crystal & symmetry & case & method & remark & result \\
\hline
Ge3CSi16 & P1 & - & GFN1-xTB (tight binding) & - & volume 20.9 Å³ per atom \\
Sc2InN3 & C2/m & (100)-oriented surface, 14.4 Å film & PBE & doubtful: it includes the strain energy of another functional's geometry & surface energy 1.95 J/m² \\